DFT results

According to DFT (PBEsol), CdCu2SiSe4 [No. 82] (under biaxial strain of +2.4% in the (001) plane, other dimensions fixed) (remark: doubtful: the gap is so narrow that the bands may be inverted) has a reciprocal of the direction-averaged inverse hole effective mass of 0.127 m₀.
At the rigid-ion Morse (force field) level, ordered Sn0.5Ge0.5O2 [No. 65] (+0.75% [010]/[001] shear strain) shows a strain energy Es of 0.166 meV per atom and a shear stress of 0.669 GPa.
According to DFT (PBEsol), half-Heusler PtTiGe [No. 216] (-0.5% (111) biaxial strain) has a lowest ω_opt(Γ) (< 0 if imaginary) of 199.2 cm^-1.
At the DFT (r2SCAN) level, L12 Ir3Ta [No. 221] shows a compression modulus of 352 GPa.
According to PBE+D3(BJ), rhombohedral indium monoselenide has a lattice parameter a of 4.037 Å, a cell parameter along the c axis of 24.90 Å, a mass density of 5.492 g cm⁻³, an avg. NN distance rNN of 2.661 Å, a minimum first-shell coordination distance d_min of In of 2.660 Å and a maximum distance from In to its first-shell neighbors of 2.793 Å. Experimentally, it has a = 4 Å (rhombohedral, X-ray diffraction) and a density of 5.59 g/cm³ (rhombohedral).
According to DFT (r2SCAN), MoZrS4 [No. 187] (+0.75% [11-20] uniaxial strain) (remark: doubtful) has a density of states N(E) averaged over approximately EF ± 0.2 eV of 0.138 states/eV per atom.
According to PBE0@PBE, Ag2ZnSnS4 [Pmn21] has a calculated lowest direct bandgap of 2.199 eV.
At the EAM (force field) level, Co2Fe [No. 187] shows a mean atomic volume of 11.2 Å³ per atom.
According to DFT (PBE), Ga3Mn3VTa2 [No. 46] has a formation energy per atom of -0.12 eV/atom.
According to DFT (PBEsol), perovskite magnesium metagermanate [No. 62] (under biaxial strain of +1% in the (001) plane, other dimensions fixed) has a lowest ω_opt(Γ) (< 0 if imaginary) of -60.41 cm^-1, a mean clamped-ion dielectric constant of 4.106 and a zero-frequency electronic refractive index (directional average) of 2.026. When unstrained MgGeO3 (phase not stated) is measured, the refractive index is 1.755 (at 589 nm, middle principal value).
According to optB88-vdW, ordered CdS0.1Se0.9 [No. 8] (+4.5% [010]/[100] shear strain) has a reciprocal of the direction-averaged inverse hole effective mass of 0.160 m₀.
According to HSEsol, stannite Cu2ZnGeS4 [I-42m] has a calculated lowest direct bandgap of 1.577 eV. In experiments on it, the band gap is 2.25 eV (stannite, 300 K, direct).
According to GLLB-SC, TiSiC2 [No. 186] (-1.5% [1-100] uniaxial strain) has a reciprocal of the direction-averaged inverse hole effective mass of 0.779 m₀.
At the DFT (LDA) level, wurtzite indium antimonide (+0.75% [1-100]/[11-20] shear strain) shows a strain energy Es of 0.092 meV per atom and a shear stress of 0.138 GPa.
According to rev-vdW-DF2, nickel chloride [No. 225] (at 3 gigapascals) (remark: doubtful) has a density of states N(E) averaged over approximately EF ± 0.2 eV of 0.738 states/eV per atom and a DOS spin polarization near EF of -97.70 %.
According to DFT (PBE), cubic strontium molybdate(IV) has a mean atomic volume of 12.8 Å³ per atom.
At the PET-OMat-S (machine-learned potential) level, a sheet of tin disulfide (in-plane εxx = εyy = +1.5%) shows a strain energy Es of 4.583 meV per atom and an average in-plane stress (tensile positive) of 1.191 N/m.
At the RPBE level, CdAuGe8 [No. 65] shows a mean atomic volume of 22.8 Å³ per atom.
At the DFT (r2SCAN) level, GeHfO4 [No. 216] (remark: doubtful: it includes the strain energy of another functional's geometry) shows a formation energy per atom of -2.64 eV/atom.
According to DFT (PBEsol), Pb3Si4Ge7 [No. 8] has an average of the 4 shortest interatomic distances from the Pb site of 2.687 Å.
According to PET-OMAD-S (machine-learned potential), Cd6S3SeTe2 [No. 156] has a polycrystalline shear modulus in the Voigt-Reuss-Hill approximation of 14.87 GPa, an E_VRH of 40.59 GPa, an elastic tensor component C11 of 68.98 GPa, an elastic tensor component C12 of 41.53 GPa, an elastic tensor component C13 of 36.70 GPa and an elastic tensor component C33 of 83.17 GPa.
According to DFT (LDA), ordered Hf0.25Zr0.5Ti0.25O2 [No. 25] (at 5 gigapascals) has a calculated band-gap energy of 2.76 eV.
At the DFT (PBE) level, ordered Mg0.5Zn0.5O [No. 8] (remark: doubtful: the cell isn't fully relaxed) shows a mean atomic volume of 12.5 Å³ per atom.
At the DFT (r2SCAN) level, La3Au4 [R-3] shows a mean atomic volume of 25.7 Å³ per atom.